First-principles data

In₃Sn₂Bi₂ [Immm, No. 71] was studied in r²SCAN+rVV10 (remark: elastically unstable), where its elastic constant (C44) equals -1.1 GPa, its elastic constant (C55) equals -8.4 GPa and its elastic constant (C66) equals 8.7 GPa.